Computed values

transition-state theory on rev-vdW-DF2//r2SCAN+rVV10 predicts that dicarbonyl(cyclopentadienyl)(ethyl)ruthenium adsorbed on amorphous Si3N4 with 4.3 NH2 and 4.3 NH per nm² (1.16 nm² cell, gas at 10 Pa) (remark: not checked against measurements; one patch of a glass that a learned potential made; the slab has a lower form) has a log10 of the equilibrium fractional coverage of the molecular (non-dissociated) precursor state at 250 °C, ignoring its reactions of -7.8.